Computed values

When orpiment (arsenic(III) sulfide) (P2$_{1}$/c) is calculated with HSE06+D3(BJ), the calculated lowest direct bandgap is 3.008 eV. In experiments on As2S3 (phase not stated), the smallest direct gap is 2.9 eV (single crystal, optical absorption and reflectivity).
When Rb$_{2}$NaNF$_{6}$ (Fm$\bar{3}$m) is calculated with CAM-B3LYP, the calculated lowest direct bandgap is 7.301 eV.
We ran MACE-MPA-0 (machine-learned potential) on VW$_{3}$N$_{5}$ (Cm) (remark: doubtful: it relaxed to a cell whose proportions differ from the given one's by over 8%) and found that its Hill-averaged shear modulus G$_{H}$ is 67.43 GPa, its Hill-averaged Young's modulus is 184.7 GPa, its ν$_{VRH}$ is 0.369, its aggregate compressional wave velocity V$_{P}$ is 5.315 km/s, its S-wave velocity of the polycrystalline material is 2.420 km/s and its Debye temperature from elastic constants is 367.7 K.
We ran r²SCAN on lead orthogermanate (Pb$_{2}$GeO$_{4}$) (I4/mmm) and found that its hole conductivity effective mass (directional harmonic mean) is 0.838 m_0 and its median optical transition energy is 6.426 eV.
When CrMnF$_{6}$ (R$\bar{3}$) (same cell size and shape as CrNiF$_{6}$) is calculated with HSE, the net spin moment is 0.12 Bohr magnetons per atom.
When Cu$_{3}$AsTe$_{4}$ (I$\bar{4}$2m) (+4.5% shear, axes [110] and [001]) is calculated with rVV10, the calculated bandgap energy is 0.00 eV.
When 2H-TaS2 (P63/mmc) is calculated with optB86b-vdW (remark: doubtful: it includes the strain energy of another functional's geometry), the ΔE (vs. P42/mnm phase) is -175.3 meV/atom.
We ran r²SCAN on Ag$_{4}$Ge$_{2}$S$_{4}$TeSe (Cm) (biaxially strained by +2% in the (001) plane, cell otherwise fixed) and found that its mean nearest-neighbour (NN) spacing is 2.387 Å, its shortest center-to-vertex distance in the Ag coordination polyhedron is 2.555 Å and its longest Ag–neighbour distance in the first coordination sphere is 2.840 Å.